When Mg5Ir4Sn (space group C2/m) is calculated with r2SCAN meta-GGA, the total DOS at the Fermi energy calculated with SOC is 0.37 per eV per atom. We ran r2SCAN meta-GGA on TaCoSi (space group Pnma) and found that its total DOS at the Fermi energy calculated with SOC is 0.22 per eV per atom and its cohesive energy E$_{c}$ including the spin-orbit interaction is 6.27 eV atom⁻¹. When BaPtZn2Ga (space group Imm2) is calculated with r2SCAN meta-GGA, the total DOS at the Fermi energy calculated with SOC is 0.44 per eV per atom. When Pt$_{15}$AlSn$_{4}$ (space group No. 123) is calculated with r2SCAN meta-GGA, the total DOS at the Fermi energy calculated with SOC is 0.39 per eV per atom. When ordered BaTe$_{0.5}$Se$_{1.5}$ (space group No. 71) is calculated with r²SCAN+rVV10, the total DOS at the Fermi energy calculated with SOC is 0.15 per eV per atom. We ran r2SCAN meta-GGA on Nb$_{3}$MnIr$_{4}$ (space group No. 51) and found that its total DOS at the Fermi energy calculated with SOC is 0.66 per eV per atom and its cohesive energy E$_{c}$ including the spin-orbit interaction is 6.52 eV atom⁻¹. When Ca$_{4}$TlPbN$_{2}$ (space group No. 38) is calculated with r2SCAN meta-GGA, the total DOS at the Fermi energy calculated with SOC is 0.19 per eV per atom. We ran r2SCAN meta-GGA on ScHf$_{5}$Zr$_{6}$ (space group No. 65) and found that its total DOS at the Fermi energy calculated with SOC is 1.42 per eV per atom and its cohesive energy E$_{c}$ including the spin-orbit interaction is 5.56 eV atom⁻¹. We ran r2SCAN meta-GGA on Ta$_{2}$Ni$_{2}$Zn (space group No. 127) and found that its total DOS at the Fermi energy calculated with SOC is 0.61 per eV per atom and its cohesive energy E$_{c}$ including the spin-orbit interaction is 5.30 eV atom⁻¹. When VW$_{4}$Cr (space group No. 123) is calculated with r2SCAN meta-GGA, the total DOS at the Fermi energy calculated with SOC is 0.43 per eV per atom and the cohesive energy E$_{c}$ including the spin-orbit interaction is 6.40 eV atom⁻¹. We ran r2SCAN meta-GGA on V$_{4}$SnC$_{2}$S (space group No. 187) and found that its total DOS at the Fermi energy calculated with SOC is 0.51 per eV per atom. When NbPt$_{6}$Cu (space group No. 123) is calculated with r2SCAN meta-GGA, the total DOS at the Fermi energy calculated with SOC is 0.81 per eV per atom and the cohesive energy E$_{c}$ including the spin-orbit interaction is 5.60 eV atom⁻¹.